DFT results

K₃H₂Cl (P3̄m1, no. 164)
functional: SevenNet-0 (machine-learned potential)
K0: 16 GPa

Co₄As₄SeS₃ (R3, no. 146)
functional: PBE0-1/3
K0: 137 GPa